Simulation summary

Q: What does r2SCAN+D3(BJ) give for Ag_Cd (site 2 of 2) in Cd2InAl3O8 [Cm] (1 out of 4)?
A: The net spin moment of the cell is 1 μB and the largest spin moment on one atom is 0.316 μB.